PBE run on cobalt nickel silicide (CoNi3Si8) (#65), +6.75% shear strain between [100] and [001] finished: DOS within ~0.4 eV of E_F = 0.203 states/eV per atom